Ac2TcO5 in I4/m by r2SCAN -> E(VB) − E(VB−1) 0.00 eV
tetragonal GaCo2CrC in P4/mmm, no. 123 by r2SCAN -> zz component of the C electric-field-gradient tensor in its principal axis system -1.08 ×10²¹ V/m², C quadrupolar asymmetry parameter η_Q 0.00
monoclinic Ti3In2S8 in C2/m, no. 12 by r2SCAN -> DOS at E_F 0.082 per eV per atom
monoclinic C15H18ClF2NO in C2, no. 5 by r2SCAN+rVV10 -> energy above the ground-state hull 225 meV per atom, cohesion energy 4.67 eV/atom, theoretical density 1.53 g/cm^3
monoclinic VBaSe3 in P21/m, no. 11 by r2SCAN+rVV10 -> magnetization M 0.20 μB/atom
orthorhombic CdTl2Cl4 in Pbam, no. 55 by r2SCAN+rVV10 -> Pugh's ratio B/G 2.17, longitudinal sound velocity 2.55 km/s, S-wave velocity V_S 1.36 km/s, v_m 1.52 km/s, Θ_D 149 K, minimum phonon thermal conductivity 0.32 W/(m·K)
orthorhombic BiPd5Mg2 in Pbam, no. 55 by r2SCAN -> interband part of Im ε(ω) at a photon energy of 0.5 eV 95, interband part of Im ε(ω) at a photon energy of 0.75 eV 58, interband part of Im ε(ω) at a photon energy of 1 eV 39, interband part of Im ε(ω) at a photon energy of 1.25 eV 35, interband part of Im ε(ω) at a photon energy of 1.5 eV 33, interband part of Im ε(ω) at a photon energy of 2 eV 20
monoclinic TiCaSi2O7 in C2, no. 5 by r2SCAN -> number of 3d electrons per titanium atom in filled states 1.9, occupied Ti 3d band centre relative to the VBM -3.35 eV, number of 3p electrons per silicon atom in filled states 0.9, occupied Si 3p band centre relative to the VBM -4.20 eV, number of 2p electrons per oxygen atom in filled states 5.1, occupied O 2p band centre relative to the VBM -2.52 eV
orthorhombic InNaK2As2 in Ibam, no. 72 by r2SCAN+rVV10 -> abs(C_Q) for Na 1.78 MHz, highest Na NQR frequency 0.892 MHz, zz component of the In electric-field-gradient tensor in its principal axis system 1.53 ×10²¹ V/m², In quadrupolar asymmetry parameter η_Q 0.05, abs(C_Q) for In 28.6 MHz, highest In NQR frequency 4.76 MHz
K2Zn2CrSe4 in C2/m by r2SCAN+rVV10 -> VB1–VB2 splitting in the spin channel of the VBM 0.21 eV
FeSeBr7 in Pc by r2SCAN+U+rVV10 -> mean net atomic charge of Fe from Bader analysis 1.41 e, mean net atomic charge of Se from Bader analysis 0.80 e, mean net atomic charge of Br from Bader analysis -0.32 e
trigonal ZrSrTeO6 in P-31c, no. 163 by r2SCAN shifted to the HSE06 gap -> long-wavelength index of refraction 1.83, ε_∞ 3.34, index of refraction at 589 nm 1.86, zero-frequency electronic birefringence Δn(0) 0.098, birefringence at 589 nm 0.106, Abbe number 43
trigonal PdSb2O6 in P-31m, no. 162 by r2SCAN -> abs(C_Q) for O 7.22 MHz, highest O NQR frequency 2.14 MHz
Ba4Zn3Ga5 in P-6m2 by r2SCAN -> Ba 5d contribution to N(E_F) in states per eV per Ba atom 0.49, Zn 3d contribution to N(E_F) in states per eV per Zn atom 0.013, Ga 4s contribution to N(E_F) in states per eV per Ga atom 0.019, Ga 4p contribution to N(E_F) in states per eV per Ga atom 0.71
orthorhombic AlMnMg14 in Amm2, no. 38 by r2SCAN -> calculated electronic band gap 0.00 eV
tetragonal Ga2InMgBa in I-4m2, no. 119 by r2SCAN -> mean imaginary part of the interband dielectric function from 800 to 2500 nm 25